First-principles data

Task: estimate the the study of doping limits (r2SCAN, against HSE06's band edges) result for BaSr2Sn3O9 (C2).
Answer: n-type doping limit below the conduction-band bottom -1.10 eV and p-type doping limit above the valence-band top 0.95 eV

Q: What does the study of doping limits (r2SCAN+rVV10, against HSE06's band edges) give for Sb$_2$TeS$_2$ (R3m)?
A: The n-type doping limit below the conduction-band bottom is 0.51 eV, the p-type doping limit above the valence-band top is 0.42 eV and the lower doping limit is 0.42 eV.